Computed values

At the HSE level, the zirconium-zirconium pair (Zr_Al–Zr_Al) in wurtzite AlN (charge +1, spin 1/2, about Cs symmetry, nucleus: N with 2 Al at 1.85 to 1.87 Å and 2 Zr at 2.06 to 2.07 Å, 2.06 Å from the atom with the most spin) shows a ¹⁴N isotropic hyperfine coupling constant of -1.40 MHz, a nitrogen-14 anisotropic hyperfine parameter (A∥ − a)/2 of 2.55 MHz, a ¹⁴N nuclear quadrupole coupling constant of 0.86 MHz, an electric field gradient asymmetry parameter of 0.11, a ∫(ρ↑ − ρ↓) dV over the atom's Voronoi cell of 0.066 electrons and a PAW-sphere p spin population of the atom of 0.011 electrons.